DFT results

formula  case  theory  remark  result
hydroxylated m-HfO₂(1̄11) (2.3 terminal OH and 2.3 μ-OH per nm²)  band of the O-H stretch of hydrogen-bonded OH bonded to two Hf (one mode per cell) at the reacting site after the step O-H* + RuCp2 → O-Ru(C5H5)* + CpH, 1.3 nm² cell  DFT (PBEsol)  the product may have lower forms  average interatomic distance in the bonds that stretch 1.021 angstrom
SiO₂ (amorphous, surface OH: 4.1 nm⁻²)  band of the antisymmetric C-H stretch of CH2 bonded to C and N (mixed with the symmetric C-H stretch of CH3 bonded to C; the higher in wavenumber of 2 such; one mode per cell) at the reacting site before the step (O)2Hf(NEtMe)2* + H2O → (O)2Hf(NEtMe)(OH)* + HNEtMe (earlier: Hf(NEtMe)4 binds at O-H and loses NEtMe as HNEtMe, then the grafted group loses NEtMe as HNEtMe to another O-H), 1.5 nm² cell  rev-vdW-DF2  not checked against measurements; one small patch, and a learned potential made the glass  per-cell infrared absorption intensity for light polarized normal to the surface 12 km/mol